With r²SCAN+rVV10 shifted to the HSE06 gap, we obtain for monoclinic CsPdI2Br6 in #5 a calculated absorption onset relative to the band gap of 0.06 eV, an E_onset (direct absorption, α = 10/μm) of 1.76 eV, a direct absorption coefficient at 589 nm of 19 per μm and a η_max of an ideal 0.5 μm thick solar cell (direct transitions only) of 30.8 %.
With r²SCAN+rVV10 shifted to the HSE06 gap, we obtain for orthorhombic K3Na2SnBi3 in #73 a calculated absorption onset relative to the band gap of 0.06 eV, an E_onset (direct absorption, α = 10/μm) of 1.12 eV, a direct absorption coefficient at 589 nm of 19 per μm and a η_max of an ideal 0.5 μm thick solar cell (direct transitions only) of 12.4 %.
With r²SCAN shifted to the HSE06 gap+SOC, we obtain for monoclinic Cs3YBi2S6 in #12 a calculated absorption onset relative to the band gap of 0.29 eV, an E_onset (direct absorption, α = 10/μm) of 2.58 eV, a direct absorption coefficient at 589 nm of 0.00 per μm and a η_max of an ideal 0.5 μm thick solar cell (direct transitions only) of 13.8 %.
Calculations on monoclinic Cu2MnSnTeSe3 in #8 with r²SCAN+rVV10 shifted to the HSE06 gap yield a calculated absorption onset relative to the band gap of 0.03 eV, an E_onset (direct absorption, α = 10/μm) of 1.55 eV, a direct absorption coefficient at 589 nm of 21 per μm and a η_max of an ideal 0.5 μm thick solar cell (direct transitions only) of 26.2 %.
With r²SCAN shifted to the HSE06 gap, we obtain for trigonal CdRhNpO6 in #163 a calculated absorption onset relative to the band gap of 0.10 eV, an E_onset (direct absorption, α = 10/μm) of 1.50 eV, a direct absorption coefficient at 589 nm of 21 per μm and a η_max of an ideal 0.5 μm thick solar cell (direct transitions only) of 30.5 %.
Calculations on MgSbS2I in C2/m with r²SCAN+rVV10 shifted to the HSE06 gap yield a calculated absorption onset relative to the band gap of 0.03 eV, an E_onset (direct absorption, α = 10/μm) of 3.12 eV, a direct absorption coefficient at 589 nm of 2.6 per μm and a η_max of an ideal 0.5 μm thick solar cell (direct transitions only) of 20.7 %.
Calculations on rhombohedral Na3Sr3TcO8 in #166 with r²SCAN shifted to the HSE06 gap yield a calculated absorption onset relative to the band gap of 0.02 eV, an E_onset (direct absorption, α = 10/μm) of 2.00 eV, a direct absorption coefficient at 589 nm of 17 per μm and a η_max of an ideal 0.5 μm thick solar cell (direct transitions only) of 23.7 %.
With r²SCAN shifted to the HSE06 gap, we obtain for monoclinic Eu3(SeO3)2Cl2 in #5 a calculated absorption onset relative to the band gap of 0.04 eV, an E_onset (direct absorption, α = 10/μm) of 2.66 eV, a direct absorption coefficient at 589 nm of 0.00 per μm and a η_max of an ideal 0.5 μm thick solar cell (direct transitions only) of 11.9 %.
With r²SCAN+rVV10 shifted to the HSE06 gap, we obtain for orthorhombic CaLaAgTe2Se in #63 a calculated absorption onset relative to the band gap of 0.53 eV, an E_onset (direct absorption, α = 10/μm) of 2.64 eV, a direct absorption coefficient at 589 nm of 2.4 per μm and a η_max of an ideal 0.5 μm thick solar cell (direct transitions only) of 16.6 %.
With r²SCAN+rVV10 shifted to the HSE06 gap, we obtain for CuPdBr4 in C2/m a calculated absorption onset relative to the band gap of 0.14 eV, an E_onset (direct absorption, α = 10/μm) of 2.27 eV, a direct absorption coefficient at 589 nm of 1.9 per μm and a η_max of an ideal 0.5 μm thick solar cell (direct transitions only) of 19.9 %.
Calculations on rhombohedral Sr2PbUS6 in #146 with r²SCAN shifted to the HSE06 gap+SOC yield a calculated absorption onset relative to the band gap of 0.26 eV, an E_onset (direct absorption, α = 10/μm) of 2.20 eV, a direct absorption coefficient at 589 nm of 6.4 per μm and a η_max of an ideal 0.5 μm thick solar cell (direct transitions only) of 24.3 %.
With r²SCAN+rVV10 shifted to the HSE06 gap, we obtain for monoclinic K5NpS6 in #12 a calculated absorption onset relative to the band gap of 0.13 eV, an E_onset (direct absorption, α = 10/μm) of 2.37 eV, a direct absorption coefficient at 589 nm of 0.35 per μm and a η_max of an ideal 0.5 μm thick solar cell (direct transitions only) of 15.8 %.
With r²SCAN+rVV10 shifted to the HSE06 gap, we obtain for rhombohedral TlInBrCl in #160 a calculated absorption onset relative to the band gap of 0.25 eV, an E_onset (direct absorption, α = 10/μm) of 2.92 eV, a direct absorption coefficient at 589 nm of 0.00 per μm and a η_max of an ideal 0.5 μm thick solar cell (direct transitions only) of 11.9 %.
With r²SCAN shifted to the HSE06 gap, we obtain for monoclinic Fr2CuH3 in #15 a calculated absorption onset relative to the band gap of 0.36 eV, an E_onset (direct absorption, α = 10/μm) of 3.33 eV, a direct absorption coefficient at 589 nm of 0.00 per μm and a η_max of an ideal 0.5 μm thick solar cell (direct transitions only) of 9.5 %.
With r²SCAN shifted to the HSE06 gap, we obtain for rhombohedral Li8PuS6 in #148 a calculated absorption onset relative to the band gap of 0.11 eV, an E_onset (direct absorption, α = 10/μm) of 3.03 eV, a direct absorption coefficient at 589 nm of 0.00 per μm and a η_max of an ideal 0.5 μm thick solar cell (direct transitions only) of 16.1 %.
Calculations on orthorhombic BiIn2RuO8 in #65 with r²SCAN shifted to the HSE06 gap yield a calculated absorption onset relative to the band gap of 0.32 eV, an E_onset (direct absorption, α = 10/μm) of 2.48 eV, a direct absorption coefficient at 589 nm of 2.5 per μm and a η_max of an ideal 0.5 μm thick solar cell (direct transitions only) of 22.0 %.